Calculations on the neutral O vacancy (VO) (site 3 of 10) in kyanite (Al₂SiO₅) (P-1) (32-atom supercell, elemental reference states) with MACE-MPA-0 (machine-learned potential) yield a defect formation enthalpy ΔHf of 6.29 eV. Calculations on a neutral O vacancy (next to 2 Zr) in Ba2ZrTiO6 (Cm) (30-atom cell, from the pure elements) with DFT (PBEsol) yield a defect formation enthalpy ΔHf of 6.64 eV. With DFT-LDA, we obtain for a neutral Zr-on-Ti antisite defect (ZrTi) in ordered Zr₀.₅Ti₀.₅N (R-3m) (28-atom supercell, elemental reference states) (remark: doubtful: it includes the strain energy of another functional's geometry) a defect formation enthalpy ΔHf of -0.25 eV. Calculations on a neutral Ga vacancy in InGaAl2O6 (R3) (40-atom cell, from the pure elements) with PET-OMat-S+D3(BJ) (machine-learned potential) yield a defect formation enthalpy ΔHf of 8.67 eV.